Simulation summary

According to PBEsol, Si with 3 Si atom(s) removed and 1 As atom(s) added (charge state −1, configuration 096372) has a total energy change from the initial state of -0.80 eV.